reaction TiI4(g) + 3/2 (CH3)3CNH2(g) → TiN(s) + CH3C(CH2)CH3(g) + 1/2 CH3C(CH3)NH(g) + 1/2 CH3I(g) + 7/2 HI(g) | RPBE//rev-vdW-DF2 (remark: this method missed its lab check, putting depositions too far uphill) | ΔE_elec of reaction: 2.93 eV | Gibbs free energy change at 200 °C for gaseous reactants and products each at 1 bar: 0.35 eV | Gibbs free energy change at 300 °C for gaseous reactants and products each at 1 bar: -0.06 eV | Gibbs free energy change at 400 °C for gaseous reactants and products each at 1 bar: -0.48 eV
excess Ru atom in non-crystalline GeSe, Fermi level at mid-gap | r2SCAN+rVV10 on r2SCAN geometries (remark: not checked against measurements; a learned potential made the glass) | energetically favoured charge state: 0.00 e
interfacial Pd in the Rh(111)/Ti-TiN(111) coincidence interface (Ti-terminated TiN), one solute atom per 1.00 nm², matched at 16:13 surface cells, rotated by 13.9°, TiN strained by -0.4% and -0.4% | PBEsol (remark: the same calculation in r2SCAN missed its lab check; an idealized interface, with no sites tried inside the TiN; the conductor would break within itself first) | Rice-Wang change in work of separation per solute atom, solute on the TiN fracture surface (negative if embrittling): -0.66 eV
fluorine-terminated m-HfO₂(001) with a bridging F density of 7.6 nm⁻², C atom (bonded to 3 H and C; one of 2 alike) of intact adsorbed Ru(EtCp)2, coverage 0.95 per nm² | PBEsol ΔSCF on r2SCAN+rVV10 geometries (remark: its lab check passed, but had no case like this; one of several forms of this termination; the surface is metastable, as it has a lower form) | C 1s core ionization energy (relative to the vacuum level of the surface with no adsorbate, calibrated using one experimental peak): 289.86 eV
lone Sb ad-atom directly on NiAl(110), with no layer in between | r2SCAN+rVV10 (remark: this method missed its lab check on barriers) | activation energy for adatom hopping along the easiest direction: 0.545 eV | hopping diffusion barrier along the second easiest direction: 0.610 eV
α-cristobalite SiO₂(101) surface with 4.9 single silanol groups per nm², band of the Si-O stretch of OH bonded to Si (mixed with the bend of OH bonded to Si; motion of the slab's own bonds; 5 modes per cell) at the reacting site before the step O-H* + Hf(MeCp)2Me(OMe) → O-Hf(MeCp)2(OMe)* + CH4, 1.6 nm² cell | r2SCAN+rVV10 | average length of the stretching bonds: 1.630 Å | longitudinal interatomic force constant (Cartesian IFC) of the bond: 26.4 eV/Å² | share of the assigned vibration in the band: 51 %
CH₄* dissociation to CH₃* and H* on the Al/Co-terminated CoAl(110) surface at a preadsorbed Al(CH₃) coverage of 6.6 nm⁻², 0.91 nm² cell | harmonic transition-state theory on r2SCAN+rVV10//rev-vdW-DF2 (remark: the same calculation in rev-vdW-DF2 missed its lab check on clean surfaces' barriers; the barrier may be too high, as the path starts above the reactants' lowest state; the slab's lower magnetic state isn't used) | log10 of the forward rate constant in s⁻¹ at 200 °C: -0.1 | log10 of the forward rate constant in s⁻¹ at 300 °C: 1.7 | log10 of the forward rate constant in s⁻¹ at 400 °C: 3.0 | base-10 logarithm of the reaction probability per incident gas molecule at 300 °C, if not blocked by the layer: -10.0
second transition state in the aqueous oxidation of the Ge-Si bond of GeH(SiH3)(OH)-SiH3 (a cluster model of SiGe) by H2O2 with HF, 3 further explicit waters, etchant at 1 mol/L, its parts already together, multistep oxidation; at this point: Ge-O forms, Si-O forms, Ge-Si breaks, O-O breaks and 2 H transfers | ωB97M-V/SMD//B3LYP-D4 | Ge(central)–Si(leaving) Wiberg index: 0.20 | IAO charge on the central Ge atom: 0.14 e | IAO charge on the leaving Si: 1.02 e | Wiberg bond index (WBI) for the incipient Ge–O bond: 0.24
interstitial-type O defect near the boundary of non-crystalline HfO₂ on non-crystalline InGaZn₄O₇, 0.1 Å into the amorphous InGaZn4O7 from interface 2, bonded to 2 O at charge +2, bonded to 1 Ga + 1 Hf + 1 Zn at charge -2 | HISS (remark: one site in one model; the same calculation in HSE06 missed its lab check) | thermodynamic charge-state transition energy (+1/0) measured from the valence band top of amorphous InGaZn₄O₇: 2.04 eV
CpRu(CO)2(C2H5)(ads) → CpRu(CO)2(CHCH3)(ads) + H(ads) on Ru(0001) at a CO precoverage of 7.5 nm⁻², 1.59 nm² cell | RPBE//rev-vdW-DF2 (remark: the reactant is unbound in this method, so this means little) | activation energy (Ea) relative to the adsorbed reactant state: 0.52 eV
one sulfur atom introduced into the amorphous MoN structure, mean over cells, without zero-point energy | r2SCAN (remark: not checked against measurements; a most stable site has a host atom moved to another place, and a lower one may have been missed; an unconverged hop may be higher; leaves out a cell with no converged saddle; for H in metallic glasses such barriers are mostly above the measured ones; a learned potential made the glass) | diffusion activation energy ED: 3.95 eV
a-SrTiO₃, reaction Sr-O + NH3 → Sr-NH2 + H-O of one molecule with one Sr-O bond, lowest found in a search over such bonds | PBE0-D3(BJ) on r2SCAN+rVV10 geometries (remark: barely checked against measurements; a learned potential made the glass; probably about 0.2 eV too low, to judge by coupled cluster on molecules; the search is unsure in glasses with a metal; the attacked bond doesn't fully break) | saddle-point energy (isolated molecule + pristine glass taken as zero): 0.17 eV
interstitial Ti in a-SiOₓ with stoichiometry parameter x = 1.5, charge 0, mean over cells' lowest sites | DD-PBE0 on r2SCAN geometries (remark: not checked against measurements; the glass is a bond-switching model; the glass settled further in some cells) | formation energy with μ_Ti set to the energy of an isolated Ti atom: -2.24 eV
hydroxylated wurtzite ZnO(0001), with 5.6 bridging OH per nm², surface Zn atom (bonded to 4 O; 1.4 Å below the adsorbate-free surface's top heavy atom; one of 3 alike) beside intact adsorbed SiMe2(NMe2)2, coverage 0.92 per nm² | r2SCAN ΔSCF on r2SCAN+rVV10 geometries (remark: its lab check passed, but had no case like this; the slab has an unscreened polarization field; the slab's own field lowers the top's lines by roughly 0.2 eV against the substrate's; its calibration, in a metal, may not carry over; a bond of the surface opens) | Zn 2p3/2 core ionization energy (relative to the vacuum level of the surface with no adsorbate, calibrated using one experimental peak): 1024.29 eV
an extra Ni atom in amorphous As2Se3, mean over cells' lowest sites | r2SCAN+rVV10 on r2SCAN geometries (remark: not checked against measurements; a learned potential made the glass; the guest binds to a flaw of the glass in some cells) | (+2/+1) CTL above the VBM: 0.12 eV | (+1/0) CTL above the VBM: 0.24 eV | (0/−1) CTL above the VBM: 1.05 eV
TaN in P6̄m2, calcium diffusion by exchange with a vacancy, on Ta's site, paired with a vacancy of Ta | optB86b-vdW on r2SCAN geometries (remark: not checked against measurements; a structure wasn't relaxed in its final electronic state) | binding energy of the solute–vacancy pair (positive values mean binding): 0.85 eV
N dangling bond (backed by two Si) near the interface of Si₃N₄ on the polar faces of Al₀.₂₅Ga₀.₇₅N, 2.8 Å into the amorphous Si3N4 from interface 1, the metal face, (0001), of Al0.25Ga0.75N against Si3N4 | HISS (remark: one site in one model; the same calculation in HSE06 missed its lab check) | ε(+1/0) − E_VBM, Al₀.₂₅Ga₀.₇₅N: 1.02 eV | ε(0/-1) − E_VBM, Al₀.₂₅Ga₀.₇₅N: 1.98 eV
polar orthorhombic (Pca21) HfO₂ with Lu on 6.25% of the cation sites and compensating vacancies on 1.56% of the O sites, (111) film at +2% biaxial strain, one quasi-random Hf30Lu2O63 cell, uniform polarization reversal with the polar and spacer layers swapping roles | HSE06 on r2SCAN+rVV10 geometries (remark: another path to the same state is lower) | computed E_gap (at the transition state): 5.17 eV
reaction Rh(C2H4)2(acac)* → Rh(C2H4)(acac)* + C2H4* on Rh(111) precovered with 6.4 CH3 per nm², 1.57 nm² cell, acac: acetylacetonate | RPBE//rev-vdW-DF2 (remark: a lower path may have been missed; DFT didn't follow the whole path; the reactant is unbound in this method, so this means little) | activation energy (Ea) relative to the adsorbed reactant state: 3.26 eV
polar o-phase (Pca21) ZrO₂(001) capacitor with LaO-terminated LaNiO₃(001) top and bottom electrodes shorted together, 8 cation planes thick, cubic perovskite LaNiO3 strained to fit the film, abrupt single-domain model, polarization counted from cubic fluorite | self-consistent HSE06 on r2SCAN+rVV10 geometries (remark: not checked against measurements; the electrode is strained by up to 5.7%; an electrode reconstructed; a hybrid is unreliable in the metal) | electric field across the film thickness (negative when opposing the polarisation): -5.0 MV/cm
monoclinic ZrO₂ in P2₁/c, F_{O}-Fᵢ associate, charge -1, spin 1/2, on the O site with 3 Zr at a mean 2.09 Å, about C1 symmetry, nucleus: Zr with 7 O at 2.07 to 2.32 Å, 3.37 Å from the atom with the most spin | HSE06 (remark: hardly checked against measurements for such a metal; much of the isotropic part may be the PAW potential's error; the isotropic part is numerically unsure by about 3 MHz; the orbital term is left out, and may be large; the isotropic part lacks core polarization) | zirconium-91 principal hyperfine coupling (smallest in magnitude): 11.6 MHz | ⁹¹Zr hyperfine interaction tensor eigenvalue of second-largest magnitude: 15.7 MHz | ⁹¹Zr hyperfine interaction tensor eigenvalue of greatest magnitude: 20.4 MHz
COOH on (CH₃)₃CN/Mo(110) at a precoverage of 2.9 (CH₃)₃CN/nm², 1.75 nm² cell | rev-vdW-DF2 (remark: this method missed its lab check on clean surfaces; the clean surface's cell may differ in width) | E_ads − E_ads(clean surface), positive if weaker: 0.17 eV
pristine cobalt (0001) substrate, surface Co atom (bonded to 9 Co, and to C of the adsorbate; 0.4 Å above the adsorbate-free surface's top heavy atom) beside intact adsorbed 1,3-dimethylimidazol-2-ylidene, coverage 1.19 per nm² | r2SCAN ΔSCF on r2SCAN+rVV10 geometries (remark: its lab check passed, but had no case like this; its calibration, in a metal, may not carry over; about the mean of a spin-split line) | Co 2p3/2 core-level binding energy relative to EF (calibrated against one experimental peak): 778.41 eV
4H-SiC, Al_{C}, on the quasi-cubic site of C, net spin 0 μB at charge +5 and 1 μB at charge +4 | r2SCAN (remark: it has rearranged away from the named sites; an unsure charge correction; one charge would lose its carrier to a band; such barriers missed their lab check, and real ones can be far lower) | classical hole capture barrier at charge +4 from the configuration coordinate diagram: 0.34 eV | Marcus activation energy for hole capture by the defect in charge state +4: 0.34 eV